First-principles data

Crystal  Space group  System  Functional  Result
Sn₅Mg  P6̄2m, #189  -  GGA-PBEsol  lattice parameter along the a axis 5.685 Å; c 5.429 Å; calculated density 6.752 g/cm^3; average nearest-neighbor distance 3.248 Å; shortest interatomic distance d_min 3.213 Å
Mn₅Li₇O₁₂  P2/m, #10  ruthenium substitutional on manganese (site 1 of 3), 1 in 10  GGA-PBEsol  lattice parameter along the a axis 4.894 Å; lattice parameter b 8.472 Å; c 5.018 Å; doped-site bond distance d_avg, averaged over the 6 nearest neighbours 2.053 Å; relative change in volume per atom 1.298 %
SrLaRh2N2  P-4m2  O substituting for N, 1 in 8  r2SCAN meta-GGA  lattice parameter along the a axis 3.810 Å; c 7.548 Å; doped-site bond distance d_avg, averaged over the 2 nearest neighbours 1.984 Å; relative change in volume per atom -0.126 %
SnSi₃C  Imm2, #44  nitrogen substitutional on carbon (next to 4 Sn), 1 in 10  r2SCAN meta-GGA  lattice parameter along the a axis 3.711 Å; lattice parameter b 3.755 Å; c 26.37 Å; doped-site bond distance d_avg, averaged over the 4 nearest neighbours 2.247 Å; relative change in volume per atom 0.064 %
Mo₃Rb₂As₃  P6̄m2, #187  -  r2SCAN meta-GGA  lattice parameter along the a axis 10.50 Å; c 4.446 Å
L10 PtFe  -  antimony substitutional on platinum, 1 in 16  r2SCAN meta-GGA  lattice parameter along the a axis 2.719 Å; c 3.802 Å; doped-site bond distance d_avg, averaged over the 12 nearest neighbours 2.764 Å; relative change in volume per atom 1.053 %
Mn₂TaGe  P4/mmm, #123  hafnium substitutional on tantalum, 1 in 8  GGA-PBEsol  lattice parameter along the a axis 4.088 Å; c 3.086 Å; doped-site bond distance d_avg, averaged over the 8 nearest neighbours 2.596 Å; relative change in volume per atom 0.672 %
InKBr₃  P3̄, #147  -  HSE06 hybrid DFT  lattice parameter along the a axis 8.696 Å; c 10.98 Å